DFT results

crystal & space group & case & method & result \\
\hline
tetragonal LiSbSe2 & I4_1/amd, #141 & (100) in-plane biaxial strain of +1.5%, no out-of-plane cell relaxation & PET-OMat-S+D3(BJ) (machine-learned potential) & ΔE vs. the undeformed cell 3.625 meV/atom; average in-plane normal stress (+ tensile, − compressive) 1.641 GPa \\
beta-ReCl4 & P2/c & +2% uniaxial strain along [001] & PBE+D3(BJ) & ΔE vs. the undeformed cell 0.271 meV/atom; axial stress under uniaxial loading (tensile positive) 0.305 GPa \\
orthorhombic W4Ag3 & Fmm2, #42 & uniaxial strain ε = -4.5% along [001] & SevenNet-l3i5 (machine-learned potential) & ΔE vs. the undeformed cell 22.44 meV/atom; axial stress under uniaxial loading (tensile positive) -8.774 GPa \\
BiScSeTe2 & - & sheet, +4.8% uniaxial strain along a shortest lattice vector, other dimensions held & PBEsol & ΔE vs. the undeformed cell 12.90 meV/atom; uniaxial stress as force per unit width (positive for tension) 2.949 N/m \\
monoclinic ordered Mg0.25Cd0.5Zn0.25O & Pm, #6 & +1.8% [100]/[010] shear strain & r2SCAN & ΔE vs. the undeformed cell 0.403 meV/atom; σ_shear 0.506 GPa \\
rhombohedral CsGa7 & R-3m, #166 & uniaxial strain ε = -4.5% along [1-100] & PET-OMAD-S (machine-learned potential) & ΔE vs. the undeformed cell 9.432 meV/atom; axial stress under uniaxial loading (tensile positive) -2.981 GPa \\
trigonal ordered Mg0.25Cd0.25Zn0.5S & P3m1, #156 & +1% biaxial strain parallel to (0001) & MACE-MPA-0 (machine-learned potential) & ΔE vs. the undeformed cell 1.474 meV/atom; average in-plane normal stress (+ tensile, − compressive) 1.040 GPa \\
rhombohedral ScInO3 & R3c, #161 & +1% biaxial strain parallel to (10-10) & r2SCAN & ΔE vs. the undeformed cell 2.055 meV/atom; average in-plane normal stress (+ tensile, − compressive) 2.679 GPa \\
wurtzite ZnO & - & uniaxial strain ε = -1% along [0001] & revPBE+D3(BJ) & ΔE vs. the undeformed cell 0.569 meV/atom; axial stress under uniaxial loading (tensile positive) -1.439 GPa \\
tetragonal HgBa2CoO4 & P4/mmm, #123 & uniaxial strain ε = -0.75% along [100] & PET-OMat-S (machine-learned potential) & ΔE vs. the undeformed cell 0.294 meV/atom; axial stress under uniaxial loading (tensile positive) -0.639 GPa \\
monoclinic ordered CdSe0.375Te0.625 & Pm, #6 & uniaxial [010] strain of -3.6%, laterally clamped & PBE & ΔE vs. the undeformed cell 8.656 meV/atom; axial stress under uniaxial loading (tensile positive) -2.330 GPa \\
hexagonal LaNi2Zn & P6_3/mmc, #194 & +1.2% biaxial strain parallel to (0001) & MACE-MPA-0 (machine-learned potential) & ΔE vs. the undeformed cell 2.187 meV/atom; average in-plane normal stress (+ tensile, − compressive) 1.721 GPa \\